{"compound": "rutile O₂Sn", "space_group": "P4₂/mnm", "system": "niobium incorporated on the tin sublattice complexed with a tin vacancy, charge -2, spin 1/2, about C1 symmetry, nucleus: Sn with 6 O at 2.04 to 2.08 Å, 3.98 Å from the atom with the most spin", "method": "HSE", "remark": "the isotropic part lacks core polarization", "principal ¹¹⁹Sn hyperfine coupling constant of smallest magnitude [MHz]": 20.0, "intermediate-magnitude principal value of the ¹¹⁹Sn hyperfine tensor [MHz]": 20.8, "principal ¹¹⁹Sn hyperfine coupling constant of largest magnitude [MHz]": 21.2}